Q: What does HSE06-D3(BJ)//r2SCAN+rVV10 give for the reaction Ga* + F* + SiBr4(g) → GaBr* + SiFBr3(g) at a top Ga atom (originally bonded to 3 N and 3 F) on GaN(0001) at θ(F) = 0.75 ML with respect to top-layer Ga (surface area of 1.40 nm² per cell) (remark: not checked against measurements; the polar slab has an unscreened field)?
A: The ΔE_rxn for the ligand-uptake step is -1.35 eV.